Simulation summary

monoclinic ordered PtGe0.25Si0.75 [Pm], Ga_{Si} (site 2 of 3), 1 in 12 | PBE (remark: doubtful: it includes the strain energy of another functional's geometry) | substitution energy -0.36 eV
demicheleite-(Br) (BiSBr) [Pnma], I substituting for S, 1 in 8 | PBEsol+D3 (remark: doubtful: it includes the strain energy of another functional's geometry) | substitution energy 0.96 eV
monoclinic ordered Cd0.2Hg0.8Te [Cm], Sb_{Te} (site 4 of 5), 1 in 15 | PET-OMAD-S (machine-learned potential) | substitution energy 0.78 eV
tetragonal IrCuAl4 [I422], Ni_{Ir}, 1 in 4 | PET-OMat-S (machine-learned potential) | substitution energy 0.76 eV
rutile VO2 [P42/mnm], Al substituting for V, 1 in 8 | PBEsol | substitution energy -1.00 eV
orthorhombic Na4AgCl5 [Immm], Se_{Cl} (site 2 of 3), 1 in 15 | PET-OMat-S+D3(BJ) (machine-learned potential) | substitution energy 2.67 eV
monoclinic In3Al2NAs4 [Cm], Zn_{Al} (site 2 of 2), 1 in 6 | MACE-MPA-0+D3(BJ) (machine-learned potential) | substitution energy 0.79 eV
Nb, Mo_{Nb}, 1 in 32 | PET-OMAD-S (machine-learned potential) | substitution energy -0.25 eV
TaMoN2 [P-3m1], Sn substituting for Mo, 1 in 9 | SevenNet-0 (machine-learned potential) | substitution energy 3.27 eV
monoclinic Ti6C5N [C2/m], O_{C} (site 1 of 3), 1 in 15 | LDA | substitution energy -4.58 eV
ordered Al0.5Ga0.5Cl3, Zn_{Ga} in a sheet, 1 in 4 | SevenNet-l3i5 (machine-learned potential) | substitution energy 0.77 eV
TiPBr [P3m1], Si substituting for P, 1 in 9 | SevenNet-l3i5 (machine-learned potential) (remark: doubtful: it includes the strain energy of another functional's geometry) | substitution energy 1.46 eV
Sr2SnS4 [Ama2], Pb substituting for Sn, 1 in 4 | TPSS (remark: doubtful: it includes the strain energy of another functional's geometry) | substitution energy 1.41 eV
monoclinic Al2B3As5 [Cm], C_{As} (site 4 of 5), 1 in 15 | LDA | substitution energy 2.19 eV
hexagonal WZrS2Te2 [P-6m2], Sb_{Te}, 1 in 8 | SevenNet-0 (machine-learned potential) (remark: doubtful: it includes the strain energy of another functional's geometry) | substitution energy 0.54 eV
half-Heusler MgCuSn, Al_{Mg}, 1 in 8 | LAK (remark: doubtful: it includes the strain energy of another functional's geometry) | substitution energy 0.36 eV
monoclinic In2Al3As4Sb [Cm], Se_{As} (site 4 of 4), 1 in 12 | SevenNet-l3i5 (machine-learned potential) | substitution energy -0.22 eV
triclinic Cd3Hg3Se2Te4 [P1], I_{Se} (site 1 of 2), 1 in 4 | r2SCAN+D3(BJ) (remark: doubtful: it includes the strain energy of another functional's geometry) | substitution energy 0.52 eV
trigonal VSi2 [P3_112], As_{Si}, 1 in 18 | r2SCAN+SOC (remark: doubtful: it includes the strain energy of another functional's geometry) | substitution energy 0.64 eV
orthorhombic Ba2SrHf3O9 [Cmmm], Cl_{O} (site 4 of 4), 1 in 18 | PBE (remark: doubtful) | substitution energy 4.64 eV
rhombohedral ordered Ge0.5Si0.5C [R3m], Ga_{Si}, 1 in 7 | PET-OMAD-S (machine-learned potential) | substitution energy 0.79 eV
tetragonal perovskite SrHfO3, La_{Sr}, 1 in 6 | rSCAN (remark: doubtful: it includes the strain energy of another functional's geometry) | substitution energy 1.14 eV
hcp Hf [P6_3/mmc], Sc_{Hf}, 1 in 36 | PBEsol | substitution energy -0.11 eV
Al7P3As4 [C2], Zn substituting for Al (site 2 of 4), 1 in 14 | PBE | substitution energy 1.41 eV
thortveitite-type Mg2As2O7, Si_{As}, 1 in 6 | WC (remark: doubtful: it includes the strain energy of another functional's geometry) | substitution energy -3.49 eV
Pd, Ru_{Pd}, 1 in 27 | optB86b-vdW (remark: doubtful: it includes the strain energy of another functional's geometry) | substitution energy 0.66 eV
TlIn3N4 [P3m1], Hg substituting for In (site 2 of 3), 1 in 12 | PBEsol | substitution energy 3.21 eV
rhombohedral ScGa2AlO6 [R3], Ge_{Al}, 1 in 4 | PBEsol | substitution energy 5.51 eV
rhombohedral TiNbRu4Al2 [R-3m], Sn_{Al}, 1 in 8 | r2SCAN | substitution energy 0.85 eV
monoclinic ordered Ga0.5Al0.5N [Cm], Zn_{Ga} (site 1 of 3), 1 in 9 | r2SCAN | substitution energy 2.77 eV
monoclinic MgZn2O3 [Cm], La_{Mg} (site 1 of 2), 1 in 6 | PBEsol | substitution energy -0.12 eV
monoclinic GaAl2N3 [Cm], Si_{Ga} (site 2 of 2), 1 in 6 | PBE | substitution energy 0.80 eV